DFT results

Calculations on the N_O defect in a-In-Zn-O (In/Zn = 1/1) (at an O site with original In–O bond lengths of 2.08, 2.12 and 2.15 Å, E_F at the CBM, referenced to ½N2 and ½O2) with HISS (remark: a learned potential made the glass; not checked against measurements, and a related check on crystals missed; one site in one model; may include the glass's own relaxation; includes a lasting rearrangement of the glass) yield a defect formation energy, q = +1 of 6.91 eV. Calculations on MoBr adsorbed on Mo(110) precovered with 23.2 B per nm² (1.12 nm² cell) with optB88-vdW//rev-vdW-DF2 (remark: the same calculation in rev-vdW-DF2 missed its lab check on clean surfaces) yield a formation energy (reference species: Mo(s), HBr(g), H2(g)) of -3.06 eV.